| Compound | System | Theory | Remark | Result |
|---|---|---|---|---|
| hydroxylated α-cristobalite SiO2(101) (single silanols, 4.9 OH/nm²) | reaction O-SiHCl2* + H2O → O-SiCl2(OH)* + H2 (co-reactant's ligand exchange; following O-H* + SiHCl3 → O-SiHCl2* + HCl; the grafted Si is bonded to one O of the surface), 1.63 nm² supercell | transition-state theory on HSE06-D3(BJ)//r²SCAN+rVV10 with a CCSD(T) cluster correction | r2SCAN+rVV10 missed its lab check on barriers | base-10 logarithm of the forward reaction rate (s⁻¹ per vacant site) for the gaseous reactant at 1 Torr and 100 °C -11.1; base-10 logarithm of the forward reaction rate (s⁻¹ per vacant site) for the gaseous reactant at 1 Torr and 200 °C -8.6; base-10 logarithm of the forward reaction rate (s⁻¹ per vacant site) for the gaseous reactant at 1 Torr and 300 °C -7.1; base-10 logarithm of the forward reaction rate (s⁻¹ per vacant site) for the gaseous reactant at 1 Torr and 400 °C -5.9; decadic logarithm of the unimolecular rate constant (s⁻¹) for reaction of the adsorbed complex at 100 °C -8.7; decadic logarithm of the unimolecular rate constant (s⁻¹) for reaction of the adsorbed complex at 200 °C -4.6 |
| (111) face of silicon with all top-layer atoms singly terminated by OH | etch step (*Si)3Si(OH) + HF(g) → (*Si)2SiF(OH) + *SiH (HF breaking the Si-Si back bond), 1.15 nm² surface cell | transition-state theory on rev-vdW-DF2//r²SCAN+rVV10 | r2SCAN+rVV10 missed its lab check on barriers | base-10 logarithm of the reaction rate in s⁻¹ per unoccupied site, starting from the gaseous reactant at 1 Torr and 250 °C -5.5; base-10 logarithm of the reaction rate in s⁻¹ per unoccupied site, starting from the gaseous reactant at 1 Torr and 600 °C -2.2; decadic logarithm of the barrier-crossing rate constant in s⁻¹ from the adsorbed state at 25 °C -13.5; decadic logarithm of the barrier-crossing rate constant in s⁻¹ from the adsorbed state at 250 °C -2.2; decadic logarithm of the barrier-crossing rate constant in s⁻¹ from the adsorbed state at 600 °C 3.9 |
| H-terminated Ge(111) (one H per surface Ge atom) | etch step (*Ge)GeHCl2 + H2O(g) → *GeH + GeHCl2(OH)(g) (H2O breaking the last Ge-Ge back bond), 1.25 nm² surface cell | transition-state theory on HSE06-D3(BJ)//r²SCAN+rVV10 with a ωB97M-V cluster correction | r2SCAN+rVV10 missed its lab check on barriers | base-10 logarithm of the reaction rate in s⁻¹ per unoccupied site, starting from the gaseous reactant at 1 Torr and 25 °C -28.7; base-10 logarithm of the reaction rate in s⁻¹ per unoccupied site, starting from the gaseous reactant at 1 Torr and 250 °C -15.6; base-10 logarithm of the reaction rate in s⁻¹ per unoccupied site, starting from the gaseous reactant at 1 Torr and 600 °C -8.4; decadic logarithm of the barrier-crossing rate constant in s⁻¹ from the adsorbed state at 25 °C -23.2; decadic logarithm of the barrier-crossing rate constant in s⁻¹ from the adsorbed state at 250 °C -8.8 |